How well do first-principles methods describe NaCl-type CeS?

Formation energy. Experiment gives -456.7 kJ/mol, or -2.367 eV/atom (formation enthalpy, 298 K) and -459.4 kJ/mol, or -2.381 eV/atom (formation enthalpy, 298 K). Calculations give -2.115 eV/atom with LDA, -2.124 eV/atom with optB86b-vdW, -2.092 eV/atom with BLYP, -2.22 eV/atom with vdW-DF2, -2.349 eV/atom with r2SCAN, -2.104 eV/atom with BEEF-vdW, -2.113 eV/atom with vdW-DF-cx, -2.491 eV/atom with r²SCANh, -1.984 eV/atom with RPBE, -2.04 eV/atom with PET-OMat (a learned potential that was trained on PBE), at its own relaxed structure and not DFT's, -2.056 eV/atom with PBE, -1.994 eV/atom with revPBE, -2.085 eV/atom with PBEsol and -2.131 eV/atom with rev-vdW-DF2.

Plasma energy. Experiment gives 4.83 eV (single crystal, unscreened, from low-energy Drude fit, reflectivity). Calculations give 3.75 eV with r2SCAN.